Computed values

HSEsol gives La3ThW6O24 (lanthanum thorium tungsten oxide) in P1 a cell volume per atom of 14.6 Å³ per atom.
DFT (r2SCAN) gives a (021) slab of CaLaGe3 (calcium lanthanum germanide) in Fddd (remark: perhaps lowered by a distortion) a γ_surf of 0.70 J/m².